Simulation summary

Compound  Method  Interfacial energy σ [J/m2]
AlGaAs2 (110) contacted by MoNi3  r²SCAN  0.85
AuCu3 on AlN(000-1)  r²SCAN  1.92